Calculated properties

## amorphous HfO2 surface bearing 6.7 OH groups per nm², reaction O-H* + HfI4 → O-HfI3* + HI, 1.19 nm² surface unit cell, gas-phase pressure of 10 Pa
transition-state theory on rev-vdW-DF2//r2SCAN+rVV10 results
remark: this method missed its lab check on sticking probabilities; one patch of a glass that a learned potential made; with estimated vibrations
log10 of the net rate per site in s⁻¹, ignoring competing reactions (150 °C): 4.0
log10 of the net rate per site in s⁻¹, ignoring competing reactions (250 °C): 3.9
log10 of the net rate per site in s⁻¹, ignoring competing reactions (350 °C): 3.9
log10 of the net rate per site in s⁻¹, ignoring competing reactions (450 °C): 3.9

## interstitial Cl in amorphous InGaZnO4 of low density (5.24 g/cm³), at a site where it rests at charge -1 as a chloride ion, with Cl bonded to In at 2.43 Å, Fermi level at the conduction band minimum, against ½Cl2
r2SCAN meta-GGA results
remark: a learned potential made the glass; not checked against measurements; one site in one model
formation energy (charge -1): -1.01 eV

## α-cristobalite SiO2(101) with 4.9 single silanols per nm², etch step (*CH2)2(*O)SiF + HF(g) + HF(g) → (*CH2)(*O)SiF2 + *CH3 + HF(g) (HF breaking the Si-C back bond, with a second HF as the proton's relay; CH2 in place of two of the site's O neighbours), 1.63 nm² cell
r2SCAN+rVV10 results
Si-F distance at the transition state (a bond that the reaction forms): 1.91 Å
F-H distance at the transition state (a bond that the reaction forms): 1.06 Å
C-H distance at the transition state (a bond that the reaction forms): 1.26 Å
F-H distance at the transition state (a bond that the reaction breaks, shorter of two): 1.25 Å
F-H distance at the transition state (a bond that the reaction breaks, longer of two): 1.34 Å
Si-C distance at the transition state (a bond that the reaction breaks): 1.98 Å

## cyclo[CH(O)CH2CH2CHCHCH2CH2CH]* → cod* + O* on Ru(0001), cod: 1,5-cyclooctadiene
rev-vdW-DF2 results
O-C distance in the transition state (breaking bond): 1.91 Å
magnitude of the transition state's imaginary frequency (rigid slab): 432 cm-1
net Bader charge on the adsorbate in the transition state: -1.07 e
zero-point correction to the forward barrier: 0.01 eV

## BN (F-43m), Si on B's site, charge -1, atom: B with 3 N at 1.52 to 1.57 Å, 1 B at 1.80 Å and 1 Si at 2.07 Å, 2.1 Å from the defect
PBEsol ΔSCF on r2SCAN geometries results
remark: such values missed their lab check, which had only other elements
core-level B 1s binding-energy shift (relative to the perfect crystal): -1.57 eV

## H-covered Si(111), reaction SiCl2(g) + H* → SiHCl2* (insertion in a surface bond) at a surface Si atom, 1.15 nm² cell
transition-state theory on rev-vdW-DF2//r2SCAN+rVV10 results
remark: not checked against measurements
log10 of the rate of crossing the barrier in s⁻¹ (from the gas at 1 Torr, per free site, 400 °C): -0.1
log10 of the rate of crossing the barrier in s⁻¹ (from the gas at 1 Torr, per free site, 600 °C): 0.3
log10 of the rate of crossing the barrier in s⁻¹ (from the gas at 1 Torr, per free site, 800 °C): 0.6
log10 of the rate of crossing the barrier in s⁻¹ (from the gas at 1 Torr, per free site, 1000 °C): 0.8
log10 of the rate constant of crossing the barrier in s⁻¹ (from the adsorbed state, 400 °C): 8.2
log10 of the rate constant of crossing the barrier in s⁻¹ (from the adsorbed state, 600 °C): 9.0

## *SiI2N(CH3)2 → *N(CH3)2 + *SiI2 on the Si-terminated (10-12) facet of TaSi2
rev-vdW-DF2 results
N-Si distance in the transition state (breaking bond): 2.74 Å
magnitude of the transition state's imaginary frequency (rigid slab): 142 cm-1
net Bader charge on the adsorbate in the transition state: -0.89 e
zero-point correction to the forward barrier: -0.05 eV

## Si on Hf's site in a stack of amorphous HfO2 between TiN(001) electrodes with 5.2 more O per nm², 3.1 Å from the electrode's outer plane at interface 1, in the amorphous HfO2, at a site bonded to 1 N + 7 O, 8.6×10¹³ per cm²
r2SCAN meta-GGA results
remark: one site in one model; the defect moves or rebonds away from this site; not checked against measurements
formation energy at the electrode's Fermi level (against Si and hcp Hf): 3.12 eV